First-principles data

At the r2SCAN level, an In atom (with a share of the trapped electrons; neighbours O at 2.15, 2.23, 2.26, 2.29 and 2.33 Å; nearest metal In at 3.05 Å; 2.22 Å from the defect) at an O vacancy holding one H (charge -1; as H on metal; the missing O was bonded to 4 In; nearest metals In at 1.9 Å, In at 2.2 Å, In at 2.4 Å, In at 2.4 Å and In at 3.4 Å) in glassy In$_2$O$_3$ (remark: a learned potential made the glass; it may ionize in a larger cell; metals trap two of the electrons, and in HSE06 such forms are almost never as stable as charge +1; includes a lasting rearrangement of the glass) shows a gain of s electrons in the atom's sphere (relative to the same atom without the defect) of 0.09.

According to HSE06, an O vacancy near the interface of SiO2 on Si0.75Ge0.25(001) strained to Si (5.7 Å into the amorphous SiO2 from interface 1, total charge 0, reaction: Si-Si + HCl → Si-Cl + H-Si) (remark: one path at one site in one model; an end point may not be fully relaxed; may include a change elsewhere in the stack; more than one step, with one saddle converged; not checked against measurements) has an energy of the transition state relative to the neutral site alone and HCl in the gas of 1.71 eV.

At the r2SCAN+rVV10 level, HfCp(NMe2)3 adsorbed on bare C54-TiSi2(001) (coverage 0.64 per nm², intact) (remark: not checked against measurements; partly dissociated, with a bond stretched by over 18%; the thin slab distorts; the surface is metastable, as it has a lower form; at best metastable, as a reacted form is lower in r2SCAN+rVV10) shows an adsorption energy (negative if bound) of -2.17 eV.

At the DD-RSH-CAM level, Na on Dy's site in Dy2O3 (space group Ia-3) (on the 8a site with 6 O neighbours at a mean 2.28 Å) (remark: a further charge may be stable) shows a highest stable charge of 3 e and a lowest stable charge of -2 e.

At the r2SCAN+rVV10 level, a surface Ru atom (bonded to 9 Ru, and to Cl of the adsorbate; 1.2 Å below the adsorbate-free surface's top heavy atom) beside intact adsorbed GeCl4 on Ru(0001) slab with an ordered (2×2) overlayer of O adatoms in threefold hcp positions (¼ monolayer) (coverage 0.99 per nm²) (remark: at best metastable, as a reacted form is lower) shows a shortest bond length Ru-Ru of 2.58 Å, a longest bond length Ru-Ru of 2.72 Å and a bond length Ru-Cl (to the adsorbate) of 2.52 Å.

According to r2SCAN+rVV10//rev-vdW-DF2, the reaction SiCl$_4$* → SiCl$_3$* + Cl* on Ni-terminated δ-Ni$_2$Si(100) (axes b < a < c) precovered with 2.9 CH$_2$CHCH$_2$ per nm² (1.05 nm² cell) (remark: the same calculation in rev-vdW-DF2 missed its lab check on clean surfaces' barriers; the layer rearranges into a higher form than its reference, and a lower one may exist) has an activation barrier from the adsorbed reactant of 0.92 eV and an energy of the transition state relative to the gas-phase reactant of 0.41 eV.

According to ωB97M-V//r2SCAN+rVV10, the reaction CaCl2(NH3)2* + 2 H* (on O) → Ca vacancy holding 2 H + CaCl2(NH3)2(g) at a top Ca atom (originally bonded to 5 O) on clean (100) surface of CaO (1.37 nm² cell) (remark: not checked against measurements; a state may be metastable) has a desorption energy of the etch product of 3.12 eV.

At the r2SCAN ΔSCF on HSE06 geometries level, a Si atom (bonded to 4 N at 1.70 to 1.87 Å; 3.1 Å from the defect's centre; 2.3 Å into the amorphous Si3N4 from the interface at the Ga face (0001) of GaN) at an N dangling bond (backed by two Si) (charge +1; 3.6 Å into the amorphous Si3N4 from the interface at the Ga face (0001) of GaN) in a stack of Si$_3$N$_4$/GaN structure with polar interfaces (remark: atoms' shifts narrowly missed their lab check; one small model of the interface; the frozen core made Si's shifts 12% too large in test molecules) shows a core-level Si 2p binding-energy shift (relative to the same atom without the defect) of 0.38 eV.

According to DD-PBE0 on HSE06 geometries, the gallium–boron complex (Ga$_{As}$–B$_{Ga}$) in GaAs (charge -1, spin 1/2, about Cs symmetry, nucleus: Ga with 3 As at 2.46 to 2.52 Å and 1 Ga at 2.52 Å, 2.52 Å from the atom with the most spin, mean of 2 alike) (remark: the isotropic part lacks core polarization) has an isotropic ⁶⁹Ga hyperfine coupling a of 474 MHz and an axial ⁶⁹Ga hyperfine coupling b (A∥ = a + 2b) of 36.8 MHz.

According to HSE06, Si on Al's site next to Zr on Al's site in alpha-Al2O3 (space group R-3c) (charge -1, spin 1/2, about C1 symmetry, nucleus: O with 2 Al at 1.71 to 1.75 Å and 1 Zr at 2.11 Å, 2.11 Å from the atom with the most spin) (remark: this charge is never the stable one) has a principal ¹⁷O hyperfine value (smallest in size) of 1.75 MHz, a principal ¹⁷O hyperfine value (middle in size) of 2.99 MHz, a principal ¹⁷O hyperfine value (largest in size) of -18.8 MHz and a core-polarization part of the isotropic ¹⁷O hyperfine coupling of 4.50 MHz.

According to r2SCAN, MoSi$_2$ (space group P6$_2$22, No. 180) (C40 structure, in tension along [10-10], other stresses relaxed) (remark: treated as a metal, though r2SCAN gives it a small gap) has a stiffness of the softest long-wavelength acoustic wave (at 12.5% tensile strain) of 24.7 GPa.

At the r2SCAN level, heavily Mo-doped In$_2$O$_3$ (Ia-3) with 1.56% substitution on the In sublattice (4.8×10²⁰ cm⁻³) (periodic array of neutral dopants, site beside 6 O, at the undoped r2SCAN lattice, a competing form, moved to the site beside 6 O, site symmetry 2) (remark: not checked against measurements) shows an energy relative to the preferred form with site symmetry -3 of 0.04 eV, a mean nearest-neighbor distance of Mo of 2.066 Å, a shortest nearest-neighbor distance of Mo of 2.013 Å, a longest nearest-neighbor distance of Mo of 2.170 Å, a displacement of Mo from the lattice site of 0.03 Å and a magnetic moment per dopant of 2.04 μB.

According to ωB97M-V/SMD//B3LYP-D4, the second intermediate in the aqueous cleavage of the Si-O bond of Si(C(CH3)3)(OH)2-OSiH3 (a cluster model of a low-k film or a silane's monolayer) by H3PO4 (3 further explicit waters, etchant at 1 mol/L, associative path; at this point: adduct) has a Si-O Wiberg bond order (bond to the leaving group) of 0.42, an intrinsic atomic orbital charge on the central Si of 1.76 e and an intrinsic atomic orbital charge on the leaving O of -0.84 e.

At the r2SCAN-D4//ωB97X-D3(BJ) level, the gas-phase protolysis Pt(CH3)2(cod) + (CH3)2NNH2 → Pt(CH3N(CH3)NH)(CH3)(cod) + CH4 (cod: 1,5-cyclooctadiene) (remark: the same calculation in ωB97M-V missed its lab check on activation energies) shows an activation enthalpy at 298 K (from separated reactants, singlet path) of 119.9 kJ/mol.

At the HSE06 on r2SCAN geometries level, a Ga atom (bonded to 4 O; 2.70 Å from the defect) at interstitial H (charge +1; as a hydroxyl; nearest metals Ga at 2.4 Å, Ga at 2.5 Å, In at 2.6 Å, Ga at 2.7 Å and In at 3.0 Å) in amorphous phase of In-Ga-Zn-O with 1:2:1 cation stoichiometry (remark: such values missed their lab check; a learned potential made the glass) shows a quadrupole coupling C_Q of ⁷¹Ga of -18.2 MHz.

At the G0W0@ωB97X-D3(BJ)//ωB97X-D3(BJ) level, gaseous Mo(C4H6)(CO) (name: (butadiene)(carbonyl)molybdenum) (remark: not checked against measurements) shows a binding energy of occupied level 7 (counted from the highest, with levels of like energy grouped) of 13.8 eV, a binding energy of occupied level 8 (counted from the highest, with levels of like energy grouped) of 14.0 eV, a binding energy of occupied level 9 (counted from the highest, with levels of like energy grouped) of 14.0 eV, a binding energy of occupied level 10 (counted from the highest, with levels of like energy grouped) of 14.1 eV, a binding energy of occupied level 11 (counted from the highest, with levels of like energy grouped) of 14.8 eV and a binding energy of occupied level 12 (counted from the highest, with levels of like energy grouped) of 16.6 eV.

According to HISS, a cobalt dopant on an aluminum site (Co$_{Al}$) in rhombohedral LaAlO$_3$ (space group R$\bar{3}$c, No. 167) (net spin 0 μB at charge 0 and 1 μB at charge -1, in a metastable form at charge -1) (remark: a lower electronic state was found; such values missed their lab check) has an emission width at 0 K (electron capture at charge 0) of 0.72 eV and an emission width at 0 K (hole capture at charge -1) of 0.67 eV.

At the HSE06 level, the vacancy–silver complex (Vac$_{Zn}$–Ag$_{Zn}$) in ZnO (charge +1, spin 1, about C1 symmetry, nucleus: O with 3 Zn at 2.02 to 2.03 Å, 3.65 Å from the atom with the most spin) (remark: the ground state is unsure) shows a net p spin on the atom (in its PAW sphere) of 0.673 electrons.

At the ωB97M-V//ωB97X-D3(BJ) level, the gas-phase dissociation Pd(OH)(Me-amd)⁺ → Pd(Me-amd)⁺ + OH (Me-amd: N,N'-dimethylacetamidinato) (remark: not checked against measurements) shows a dissociation energy at 0 K of 1.93 eV.

At the r2SCAN level, Zn on Zr's site in monoclinic ZrO2 (space group P21/c) (net spin 2 μB at charge +2 and 1 μB at charge +1) (remark: the same atoms are lower as another defect; one charge is never the lowest (negative U); the host also self-traps holes; such energies were too low in their lab check) shows a vertical photoionization energy (hole release from charge +2) of 1.03 eV.

According to RPBE on r2SCAN geometries, manganese diffusion by exchange with a vacancy in MoP (space group P$\bar{6}$m2, No. 187) (on P's site, paired with a vacancy of P) (remark: not checked against measurements) has a solute-vacancy binding energy (positive if they attract) of 0.01 eV.

According to PBEsol, Pb-alloyed RP Sr$_4$Ti$_3$O$_{10}$ (1 Sr → Pb per 2 f.u.) (stress-free, space group P1, the ideal Ruddlesden-Popper cell's axes a ≤ b, single domain at 0 K and fixed strain) (remark: the same calculation in r2SCAN+rVV10 missed its lab check; a very soft mode makes the permittivity uncertain along one axis; functionals disagree over twofold along one direction; the cell is polar, so this may be a frozen ferroelectric's response) has a mean static permittivity of 310, a static permittivity along a of 620, a static permittivity along b of 246 and a static permittivity along c of 60.9.

At the r2SCAN level, PtAl$_2$ (space group Fm$\bar{3}$m, No. 225) (fluorite-type structure, in uniaxial strain normal to (110), lateral lattice held) (remark: past the first instability in r2SCAN) shows a volume change (at 18% tensile strain) of 18.0 %, a volume change (at 21% tensile strain) of 21.0 %, a volume change (at 24% tensile strain) of 24.0 % and a volume change (at 27% tensile strain) of 27.0 %.

According to HSE06 on r2SCAN geometries, cerium-doped α-Ga$_2$O$_3$ (R-3c), 3.12% Ga-site substitution, 1.3×10²¹ cm⁻³ (periodic array of neutral dopants, at the undoped r2SCAN lattice, no spin-orbit coupling) (remark: not checked against measurements) has a band velocity relative to the undoped band's (corrected for the array's band folding, conduction band, at the level that one electron per dopant would reach) of 1, a spectral weight kept by the unfolded band (conduction band, at the level that one electron per dopant would reach) of 94 %, a share of the band on Ce (conduction band, at the level that one electron per dopant would reach) of 0.5 % and a share of the band on the replaced atom before doping (conduction band, at the level that one electron per dopant would reach) of 1.6 %.